Calculated properties

compound  symmetry  theory  resistivity–mean free path product along the worst axis [×10⁻¹⁶ Ω m²]
Sn₂ScY₃C  Immm  r²SCAN  302
Rh₂Cr₂N  R-3m  r²SCAN  23.8